| compound | symmetry | functional | current spin polarization P (maximized over direction) [%] | maximal altermagnetic spin-splitting energy [eV] | average altermagnetic spin splitting [eV] | stabilization energy of the best altermagnetic state over the best non-altermagnetic state [meV per magnetic atom] |
|---|---|---|---|---|---|---|
| orthorhombic vanadium oxydibromide | Ama2 | r2SCAN+U+rVV10 | 0.0 | 0.00 | 0.000 | -0.4 |